compound	case	method	remark	oxygen K-edge XAS onset (0.25 Mb cross-section threshold) [eV]	E_centroid (O K-edge XAS, 528–548 eV) [eV]	O K-edge XANES peak energy (peak 1 of 4) [eV]	hν at the 2nd of 4 O K-edge absorption maxima [eV]	O K-edge XAS peak energy E_peak (3rd of 4) [eV]	O K-edge XANES peak energy (peak 4 of 4) [eV]
amorphous In-Ga-Zn oxide (In:Ga:Zn = 1:1:4)	O atom (neighbours Ga at 1.85 Å (which has 4 O), Zn at 1.93 Å (5 O), Zn at 1.93 Å (4 O)), defect-free, quenched sample 5, 1 eV broadening, energy scale calibrated to ZnO's measured peak	r2SCAN with a full core hole	such values missed their lab check; a learned potential made the glass	532.40	538.46	535.2	536.9	540.1	545.5